Calculated properties

Within PBE, the TiN electrode on 2.2-nm-thick HfO2 and 0.7-nm-thick SiO2 with 1 Al and 2 Zr atoms in the capping plane plus 3 oxygen-plane and 4 contact-plane vacancies is found to have a gate-source threshold voltage of 0.218 V, a log10 of the gate leakage J_leak of -5.32 A/cm², a channel sheet carrier density of 6.87 10¹²/cm², an effective work function (EWF) of 4.43 eV and a work of separation W_sep of 8.91 J m⁻².